crystal, space group, case, theory, result
orthorhombic LaTiO3, Pnma, -, optPBE-vdW, electronic DOS in a window of about ±0.4 eV centered on the Fermi energy 0.506 states/eV per atom
D022 NbAl3, -, "Co substitutional on Nb (CoNb), 1 in 9", PBEsol, electronic DOS in a window of about ±0.4 eV centered on the Fermi energy 0.240 states/eV per atom
GdPdCd, #157, -, r²SCAN, electronic DOS in a window of about ±0.4 eV centered on the Fermi energy 0.627 states/eV per atom; near-EF spin polarization 9.24 %; largest local magnetic moment (spin contribution) 6.900 μB
B2 VRu, -, -, WC, electronic DOS in a window of about ±0.4 eV centered on the Fermi energy 1.703 states/eV per atom
V3Mo, Fm-3m, "Nb substituting for Mo, 1 in 8", r²SCAN, electronic DOS in a window of about ±0.4 eV centered on the Fermi energy 1.390 states/eV per atom
Ti2RhGa3, #194, "Ge substitutional on Ga (GeGa) (11-fold site), 1 in 18", HISS, electronic DOS in a window of about ±0.4 eV centered on the Fermi energy 0.360 states/eV per atom
Zr8Zn7Cu, #65, middle pair, HSE06, electronic DOS in a window of about ±0.4 eV centered on the Fermi energy 0.472 states/eV per atom
WPt5, #155, -, PBEsol, electronic DOS in a window of about ±0.4 eV centered on the Fermi energy 0.861 states/eV per atom
MgAu8Ga2, #12, -, MS0, electronic DOS in a window of about ±0.4 eV centered on the Fermi energy 0.250 states/eV per atom
Rh2PtNi, P4/mmm, -, BEEF-vdW, electronic DOS in a window of about ±0.4 eV centered on the Fermi energy 1.425 states/eV per atom; near-EF spin polarization -23.95 %; largest local magnetic moment (spin contribution) 0.835 μB
HfNbN, #129, -, r²SCAN+SOC, electronic DOS in a window of about ±0.4 eV centered on the Fermi energy 0.469 states/eV per atom
Nb2WGe2, #127, -, r²SCAN, electronic DOS in a window of about ±0.4 eV centered on the Fermi energy 0.570 states/eV per atom; VRH shear modulus G 105.1 GPa; VRH Young's modulus 269.4 GPa; second-order elastic constant C11 342.9 GPa; second-order elastic constant C12 159.2 GPa; second-order elastic constant C13 146.9 GPa
α-MoB2, -, "Na substitutional on Mo (NaMo), 1 in 18", r²SCAN, electronic DOS in a window of about ±0.4 eV centered on the Fermi energy 0.451 states/eV per atom
HfTi2Mo9, #71, -, WC, electronic DOS in a window of about ±0.4 eV centered on the Fermi energy 0.702 states/eV per atom
Ba2V2O5, #123, "neutral vanadium-site vacancy (v_V), 36-atom cell", HSE06, electronic DOS in a window of about ±0.4 eV centered on the Fermi energy 0.060 states/eV per atom; near-EF spin polarization 79.41 %; net spin magnetic moment per cell 11 μB; largest local magnetic moment (spin contribution) 1.655 μB
CaPtPdAl2, #129, "neutral antisite Pt on the Al sublattice (PtAl) (4-fold site), 30-atom cell", SOGGA, electronic DOS in a window of about ±0.4 eV centered on the Fermi energy 0.456 states/eV per atom
Zr2RhNiCu2In2, #115, -, r²SCAN+rVV10, electronic DOS in a window of about ±0.4 eV centered on the Fermi energy 0.541 states/eV per atom
BaPdSn3, #107, -, PBEsol, electronic DOS in a window of about ±0.4 eV centered on the Fermi energy 0.348 states/eV per atom
Ti3GaC, #12, -, r²SCAN, electronic DOS in a window of about ±0.4 eV centered on the Fermi energy 0.693 states/eV per atom
ordered W0.5Mo4.5Ge3, #5, -, r²SCAN+rVV10+SOC, electronic DOS in a window of about ±0.4 eV centered on the Fermi energy 0.639 states/eV per atom
MoWRu5Cu, #38, -, WC, electronic DOS in a window of about ±0.4 eV centered on the Fermi energy 0.789 states/eV per atom
W3CrCN3, #156, -, vdW-DF3-opt1, electronic DOS in a window of about ±0.4 eV centered on the Fermi energy 0.524 states/eV per atom
Ba2Sr3InGa5, #187, "neutral Ga-site vacancy (VGa) (4-fold site), 33-atom cell", r²SCAN, electronic DOS in a window of about ±0.4 eV centered on the Fermi energy 0.567 states/eV per atom
WMn2, #227, "Ti substitutional on Mn (TiMn), 1 in 16", r²SCAN, electronic DOS in a window of about ±0.4 eV centered on the Fermi energy 1.252 states/eV per atom